Calculated properties

## amorphous In-Ga-Zn oxide (In:Ga:Zn = 1:3:6), O atom (bonded to 1 In, 2 Ga and 1 Zn at 1.92 to 2.21 Å), defect-free, quenched sample 5
r²SCAN with semicore states results
remark: such values missed their lab check; a learned potential made the glass
quadrupole coupling C_Q of ¹⁷O: -2.20 MHz